{"compound": "the gas-phase dissociative electron attachment e⁻ + ZnCl2(C2H4) → ZnCl(C2H4) + Cl⁻", "method": "r²SCAN-D4//ωB97X-D3(BJ)", "remark": "not checked against measurements", "thermochemical reaction threshold ΔE(0 K) [eV]": 0.47}